Simulation summary

Calculations on a (10-10)-oriented surface of CaMgIn intermetallic in P-62m (13.8 Å slab) with DFT-r2SCAN (remark: doubtful) yield a near-Fermi-level density of states (DOS, window half-width ≈ 0.2 eV) of 0.557 states/eV per atom.

Calculations on a (010)-oriented surface of Al2Ga3N2Sb3 in Cm (3.8 Å slab) with DFT-HSE06 (remark: doubtful: it includes the strain energy of another functional's geometry) yield an E_surf of 0.05 J m⁻².

With DFT-PBEsol, we obtain for the (110) surface of SrAuAg in Pnma (7.9 Å film) a near-Fermi-level density of states (DOS, window half-width ≈ 0.2 eV) of 0.444 states/eV per atom.

With MACE-MPA-0 (machine-learned potential), we obtain for Mg2TeSe in P4/mmm an enthalpy of mixing ΔH_mix from the Fm-3m end members MgSe and MgTe of 46.49 meV per atom.